First-principles data

formula & space group & system & method & remark & result \\
\hline
SnInZr₂ & P4/mmm, tetragonal & - & MS-B86bl & - & electronic density of states near the Fermi level (within about 0.4 eV) 0.537 states/eV per atom \\
A15 Cr3Pt & Pm-3n & Sn substituting for Pt, 12.5% Sn & DFT (r2SCAN) & - & electronic density of states near the Fermi level (within about 0.4 eV) 1.199 states/eV per atom \\
FeTiBa₂O₆ & Fm3̄m, cubic & substitutional vanadium on the Ti site, 1 in 4 & DFT (r2SCAN) & - & electronic density of states near the Fermi level (within about 0.4 eV) 0.158 states/eV per atom; spin polarization around the Fermi energy 81.75 %; total spin magnetic moment of the cell 17 Bohr magnetons; maximum spin magnetic moment on a single atom 3.713 Bohr magnetons \\
Ga₃PtBa & I4mm, tetragonal & neutral vacancy on the Ga sublattice (4-fold site), 25-atom cell & DFT (PBEsol) & - & electronic density of states near the Fermi level (within about 0.4 eV) 0.516 states/eV per atom \\
ZnRu₂V & P4/mmm, tetragonal & neutral vacancy on the vanadium sublattice, 32-atom cell & DFT (r2SCAN) & - & electronic density of states near the Fermi level (within about 0.4 eV) 0.800 states/eV per atom \\
Mo₅W₁₁ & Pm, monoclinic & neutral vacancy on the Mo sublattice (site 3 of 4), 32-atom cell & BEEF-vdW & - & electronic density of states near the Fermi level (within about 0.4 eV) 0.519 states/eV per atom \\
Ga₂ZnSc₃ & P4/mmm, tetragonal & substitutional Hg on the Ga site, 1 in 8 & DFT-LDA & - & electronic density of states near the Fermi level (within about 0.4 eV) 0.650 states/eV per atom \\
ZnCoSrP & P4/nmm, tetragonal & neutral Zn-on-Co antisite defect, 32-atom cell & DFT (PBEsol) & - & electronic density of states near the Fermi level (within about 0.4 eV) 0.615 states/eV per atom; spin polarization around the Fermi energy 4.41 %; total spin magnetic moment of the cell 1.696 Bohr magnetons; maximum spin magnetic moment on a single atom 0.316 Bohr magnetons \\
PtCr & P4/mmm, tetragonal & neutral vacancy on the Cr sublattice, 32-atom cell & DFT (r2SCAN) & not the ground state; doubtful & electronic density of states near the Fermi level (within about 0.4 eV) 0.697 states/eV per atom; spin polarization around the Fermi energy 25.87 %; total spin magnetic moment of the cell 13.32 Bohr magnetons; maximum spin magnetic moment on a single atom 3.075 Bohr magnetons \\
Rh₄Mo & I4/mmm, tetragonal & - & DFT (r2SCAN) & - & electronic density of states near the Fermi level (within about 0.4 eV) 1.078 states/eV per atom; Voigt–Reuss–Hill shear modulus 145.2 GPa; Hill-averaged Young's modulus 370.7 GPa; single-crystal elastic constant C11 504.8 GPa; single-crystal elastic constant C12 119.9 GPa; single-crystal elastic constant C13 198.6 GPa \\
MgZr3N & Pmmm & O substituting for N, 1 in 6 & hybrid DFT (HSE06) & - & electronic density of states near the Fermi level (within about 0.4 eV) 0.403 states/eV per atom \\
V₂MgO₄ & I4₁/amd, tetragonal & substitutional Au on the Mg site, 1 in 4 & DFT (r2SCAN) & not the ground state & electronic density of states near the Fermi level (within about 0.4 eV) 0.449 states/eV per atom; spin polarization around the Fermi energy 99.94 %; total spin magnetic moment of the cell 15 Bohr magnetons; maximum spin magnetic moment on a single atom 1.599 Bohr magnetons \\
Sn₄AgPt₂ & R3̄m, rhombohedral & substitutional Ga on the Sn site (4-fold site), 1 in 16 & rev-vdW-DF2 & - & electronic density of states near the Fermi level (within about 0.4 eV) 0.359 states/eV per atom \\
Sr4Ag & Pm-3m & neutral N interstitial, 35-atom cell & r²SCAN+D4 & - & electronic density of states near the Fermi level (within about 0.4 eV) 0.904 states/eV per atom \\
Ag₄Pd₅Pt & P4/mmm, tetragonal & - & DFT (r2SCAN) & - & electronic density of states near the Fermi level (within about 0.4 eV) 0.761 states/eV per atom \\
NbVAl6 & P4/mmm & neutral Al vacancy (next to 8 Al and 4 V), 32-atom cell & r²SCAN+SOC & - & electronic density of states near the Fermi level (within about 0.4 eV) 0.381 states/eV per atom \\
Sn₃FeLa & I4mm, tetragonal & - & DFT-LDA & - & electronic density of states near the Fermi level (within about 0.4 eV) 0.622 states/eV per atom \\
Al₂Ti & I4₁/amd, tetragonal & substitutional Zn on the Ti site, 1 in 8 & DFT-LDA & - & electronic density of states near the Fermi level (within about 0.4 eV) 0.464 states/eV per atom \\
Fe12B5Si & Immm & neutral B-on-Fe antisite (3-fold site), 36-atom cell & DFT (r2SCAN) & - & electronic density of states near the Fermi level (within about 0.4 eV) 0.544 states/eV per atom; spin polarization around the Fermi energy -32.53 %; total spin magnetic moment of the cell 52.05 Bohr magnetons; maximum spin magnetic moment on a single atom 2.729 Bohr magnetons \\
IrRuBaO₆ & P312, trigonal & - & DFT (PBEsol) & - & electronic density of states near the Fermi level (within about 0.4 eV) 0.513 states/eV per atom; spin polarization around the Fermi energy 7.55 %; maximum spin magnetic moment on a single atom 0.748 Bohr magnetons \\
Zn₃Mg₄ & P6₃/m, hexagonal & - & hybrid DFT (HSE06) & - & electronic density of states near the Fermi level (within about 0.4 eV) 0.264 states/eV per atom \\
GaZn₂ & I4/mmm, tetragonal & substitutional Ge on the Ga site, 1 in 9 & WC & doubtful: the cells may differ in a second way, such as a distortion that only some of them made, so their differences needn't come from the stated change & electronic density of states near the Fermi level (within about 0.4 eV) 0.255 states/eV per atom \\
Pt₂SSe₂Te & Pm, monoclinic & neutral Se self-interstitial, 24-atom cell & DFT (r2SCAN) & - & electronic density of states near the Fermi level (within about 0.4 eV) 0.241 states/eV per atom \\
V₄TaZr & F4̄3m, cubic & - & DFT (PBEsol) & - & electronic density of states near the Fermi level (within about 0.4 eV) 1.519 states/eV per atom \\